Calculated properties

According to r2SCAN+rVV10 with HSE06 band edges, Aea2 Si2CN4(100) on P63mc CdSe(11-20) has a valence band offset ΔEv (positive if lower in CdSe) of -1.34 eV and a conduction band offset ΔEc (positive if lower in CdSe) of 2.97 eV.
At the r2SCAN+rVV10 level, cubic Cs2PbCl6(100) covered by cubic PbTe(100) shows a W_sep of 0.174 J m-2, a closest atomic contact across the interface of 3.32 Å and an interface dipole (ID) of 0.201 eV.
According to r2SCAN meta-GGA, CaSi on CdTe(001) has an interface energy of -0.738 J m-2.
According to HSE06+SOC, the In0.1875Al0.3125Ga0.5Sb/GaAsSb (Sb fraction 0.9375) heterojunction (substrate: GaAs0.0625Sb0.9375(001)) has a conduction band offset ΔEc (positive if lower in In0.1875Al0.3125Ga0.5Sb) of -0.336 eV, a valence band offset ΔEv (positive if lower in GaAs0.0625Sb0.9375) of -0.0292 eV, a calculated bandgap of In0.1875Al0.3125Ga0.5Sb of 0.926 eV and a calculated bandgap of GaAs0.0625Sb0.9375 of 0.561 eV.
According to r2SCAN+rVV10, trigonal Te(10-10) covered by orthorhombic Sr2In2O5(100), fit 2 has a W_sep of 1.14 J m-2, a closest atomic contact across the interface of 1.92 Å and an interface dipole (ID) of -1.87 eV.
According to r2SCAN+rVV10, orthorhombic BaGeO3(001) covered by TiO2(100) (P42/mnm) has a W_sep of 1.12 J m-2, a closest atomic contact across the interface of 1.96 Å and an interface dipole (ID) of 3.35 eV.
At the r2SCAN+rVV10 level, orthorhombic Ta5B6(111) covered by rhombohedral Ni3Se2(10-11) shows a W_sep of 2.71 J m-2, a closest atomic contact across the interface of 1.92 Å and a ΔΦ (Ni3Se2 relative to Ta5B6) of 0.224 eV.
According to r2SCAN+rVV10, F-43m TiCoSb(100) on Fd-3m Si(100) has a W_sep of 2.42 J m-2, a closest atomic contact across the interface of 2.22 Å and an interface dipole (ID) of -0.897 eV.